| Formula | Space group | Functional | Result |
|---|---|---|---|
| K4Cd2SnGe | Amm2 | DFT-r2SCAN | bandgap pressure coefficient αP -53.8 meV/GPa; calculated slope of Eg versus the natural logarithm of volume 0.86 eV; calculated volume deformation potential of the minimum direct band gap 0.25 eV; B 16.0 GPa |
| orthorhombic C4H3KO4 | Pbcm | r2SCAN+rVV10 | calculated energy band gap 3.38 eV |